First-principles data

compound	space group	case	functional	result
lutetium orthotantalate (LuTaO₄)	P4̄m2	-	DFT-PBEsol	theoretical band gap Eg 2.00 eV
TiTaSi2	Immm	+1% biaxial strain in the (010) plane	DFT (LDA)	density of states within about 0.2 eV of the Fermi energy 0.515 states/eV per atom; average electron speed at the Fermi level 5.312 10⁵ m/s